DFT results

Compound  Symmetry  System  Method  Remark  Classical hole capture barrier at charge -1 from the configuration coordinate diagram [eV]
monoclinic HfO2  P21/c  Sr on Hf's site, net spin 0 μB at charge 0 and 1 μB at charge -1, in a metastable form at charge -1  HISS  one charge is never the lowest (negative U); the carrier changes its orbital on the way; one vibration describes it poorly; the host also self-traps holes; such barriers missed their lab check, and real ones can be far lower  0.74